First-principles data

compound, case, method, density of states within about 0.2 eV of the Fermi energy [states/eV per atom], mean Fermi velocity ⟨vF⟩ [10⁵ m/s], directionally averaged bare plasma frequency [eV], free-carrier plasma energy in the ab plane [eV], Drude plasma energy ħω_p along the c axis [eV], direction-averaged ρλ [10⁻¹⁶ Ω m²], experiment
TiN (titanium nitride), "(111)-plane biaxial strain: +2.4%, cell clamped out of plane", r²SCAN, 0.439, 6.819, 7.511, 7.444, 7.645, 6.234, unstrained TiN (Fm-3m): plasma energy 7 eV